Task: estimate the PBEsol result for Te on C's site in C (space group Fd-3m) (charge -1, 1 unpaired electron, Te relaxed off the site) (remark: from a small supercell, whose images affect the defect strongly).
Answer: distance from Te to C (the 5th to 6th nearest C among the neighbors of Te and of its starting site) 2.17 Å, stretching force constant between Te and C (the 5th to 6th nearest C among the neighbors of Te and of its starting site) 7.8 eV/Å², distance from Te to C (the 7th nearest C among the neighbors of Te and of its starting site) 2.29 Å and stretching force constant between Te and C (the 7th nearest C among the neighbors of Te and of its starting site) 12.2 eV/Å²